Computed values

An O atom (bonded to 2 Ga and 2 Zn; 2.46 Å from the defect) at interstitial H (charge -1; as H on metal; nearest metals Zn at 1.7 Å, In at 1.9 Å, Zn at 2.6 Å, Ga at 2.8 Å and Ga at 3.0 Å) in amorphous InGaZnO4 generated with a cooling rate of 270 K/ps was studied in r2SCAN (remark: not checked against measurements; a learned potential made the glass; usually not the lowest form at this charge; without the cell's charged background, about 0.2 eV higher per unit of positive charge; with the core hole its sign may differ), where its O 1s binding energy shift in the initial-state approximation, relative to the O mean in the pristine film equals 0.17 eV and its O 1s BE shift (initial state only, same atom, defective minus pristine) equals -0.34 eV.